Ge$_{3}$N$_{4}$ (I-43d, No. 220) | DFT-PBE | density 5.602 g/cm³ | mean distance to the nearest neighbour 1.864 Å | lattice constant a 6.874 Å | mean distance from the Ge site to its 4 nearest neighbours 1.864 Å; vs measured: Ge3N4 (phase not stated): density = 5.24 g/cm³ (298 K)
CsCl-type CoSi | DFT-r2SCAN | energy of formation -0.3 eV/atom; vs measured: CoSi (P213): formation enthalpy = -0.52 eV/atom (298 K)
wurtzite CdSe | RPBE | calculated smallest direct gap 0.630 eV; vs measured: band gap = 1.74 eV (hexagonal)
MoReS$_{4}$ (P-6m2, No. 187) | rev-vdW-DF2 | density 6.432 g/cm³ | mean distance to the nearest neighbour 2.409 Å | lattice constant a 3.176 Å | lattice constant c 12.13 Å | mean distance from the S site to its 3 nearest neighbours 2.409 Å
SrFe2ZrO6 (P4/mmm), at 12 GPa | DFT-PBEsol | net moment 0.3 μB/atom
W2Mo2S7Se (Cm), +2.4% biaxial strain in the (100) plane, other dimensions held | PBE+D3(BJ) | mean distance to the nearest neighbour 2.430 Å | shortest distance from S to its first shell of neighbours 2.409 Å | longest distance from S to its first shell of neighbours 2.429 Å
Mg$_{3}$CuO$_{4}$ (P2/m, No. 10) | SevenNet-0 (machine-learned potential) | volume 10 Å³/atom
ordered In$_{0.5}$Ga$_{0.5}$N (P-4m2, No. 115), [100] axis strained uniaxially by +1% | DFT-PBEsol | energy relative to the unstrained cell 0.767 meV/atom | uniaxial stress, positive in tension 1.988 GPa
Pb$_{2}$Zr$_{2}$N$_{3}$I$_{3}$ (Pmm2, No. 25) | rev-vdW-DF2 | density of states within about 0.2 eV of the Fermi level 0.429 states/eV per atom
K2Ge2Si2O7 (P-3m1) | DFT-PBE | mean electron mass 0.63 m_e
BaNiSTe (Pmm2, No. 25) | DFT-PBEsol | lattice constant a 4.518 Å | lattice constant b 4.677 Å | lattice constant c 9.341 Å | density 5.984 g/cm³ | mean distance to the nearest neighbour 2.609 Å
LuInGaAlO6 (Cm) | DFT-PBE | volume 12 Å³/atom
ZnTaO$_{3}$ (Pm-3m, No. 221) | DFT-PBE | bulk modulus 200 GPa
ordered Cs$_{0.25}$Rb$_{0.75}$I$_{0.5}$Br$_{0.5}$ (I4/mmm, No. 139) | DFT-PBE | lowest optical phonon at the zone centre (negative if imaginary) 25.78 cm⁻¹ | mean electronic relative permittivity 2.578 | long-wavelength refractive index (mean over directions) 1.605 | birefringence (extraordinary less ordinary index) -0.006
Cd$_{2}$V$_{2}$O$_{7}$ (C2/m, No. 12), -2.4% (001) biaxial strain | DFT-PBEsol | calculated smallest direct gap 2.348 eV
ordered Zn$_{0.4}$Cd$_{0.4}$Hg$_{0.2}$Se (P3m1, No. 156) | PET-MAD-S 1.6 (machine-learned potential) | elastic constant C44 15.53 GPa
ordered CdSe$_{0.25}$S$_{0.25}$Te$_{0.5}$ (P4/mmm, No. 123) | PET-OMat-S (machine-learned potential) | elastic constant C44 21.34 GPa | Poisson's ratio (Hill average) 0.294 | longitudinal speed of sound in a polycrystal 3.642 km/s | transverse speed of sound in a polycrystal 1.966 km/s | elastic Debye temperature 221.2 K
KNi$_{4}$Pb$_{2}$ (I4/mcm, No. 140) | DFT-PBE | volume 19 Å³/atom
SnZnS2 (P-6m2) | DFT (LDA) | calculated smallest direct gap 0.978 eV
L10 FePd | SevenNet-0 (machine-learned potential) | energy of formation -0.1 eV/atom
alpha-TiO, -1% (001) biaxial strain | GFN1-xTB (tight binding) (remark: doubtful: it relaxed to a cell whose proportions differ from the given one's by over 8%) | calculated band gap 0.0 eV
In$_{2}$GaSe$_{3}$ (C2/m, No. 12) | PBEsol+D3 | mean electron mass 0.18 m_e
K$_{2}$GeWF$_{12}$ (Cmmm, No. 65) | DFT (LDA) | density 3.961 g/cm³ | mean distance to the nearest neighbour 1.895 Å | lattice constant a 7.051 Å | lattice constant b 7.355 Å | lattice constant c 9.099 Å | mean distance from the Ge site to its 6 nearest neighbours 1.806 Å
Na6InAuS4 (R-3) | DFT-PBEsol | energy of formation -0.7 eV/atom
GeZr$_{2}$TiO$_{8}$ (Pmm2, No. 25) | DFT-PBE (remark: doubtful: it includes the strain energy of another functional's geometry) | energy of formation -2.6 eV/atom
In$_{7}$P$_{6}$As (Cm, No. 8) | PET-MAD-S 1.6 (machine-learned potential) | energy of formation -0.4 eV/atom
cubic TiC, +0.75% (001) biaxial strain | MEAM (force field) (remark: without LO-TO splitting) | top optical phonon 712 cm-1
TiVC$_{2}$ (P4/mmm, No. 123) | DFT-PBEsol | energy of formation -0.7 eV/atom
ordered CdGe$_{0.5}$Si$_{0.5}$O$_{3}$ (R3, No. 146), [0001] axis strained uniaxially by +0.8% | DFT-PBEsol | volume 11 Å³/atom
Ni$_{8}$In$_{3}$Bi (P-6m2, No. 187) | SevenNet-0 (machine-learned potential) | lowest optical phonon at the zone centre (negative if imaginary) -42.31 cm⁻¹
LaGa$_{2}$ (P6/mmm, No. 191) | DFT-PBEsol | density 6.620 g/cm³ | mean distance to the nearest neighbour 2.755 Å | lattice constant a 4.295 Å | lattice constant c 4.371 Å | mean distance from the Ga site to its 3 nearest neighbours 2.480 Å; vs measured: a = 4.32, c = 4.396 Å (AlB2 type)
In$_{5}$NAs$_{4}$ (R3m, No. 160) | DFT (LDA) | density of states within about 0.2 eV of the Fermi level 0.097 states/eV per atom